Calculated properties

Formula	Space group	Case	Method	κ<sub>ph</sub> ∥ a [W m⁻¹ K⁻¹]	LTC along the b-axis [W m⁻¹ K⁻¹]	κ<sub>L</sub> along c [W m⁻¹ K⁻¹]
BaSr<sub>3</sub>Ge<sub>2</sub>	Pmc2<sub>1</sub>, orthorhombic	absolute temperature 300 K	DFT (r2SCAN)	0.92	0.91	0.82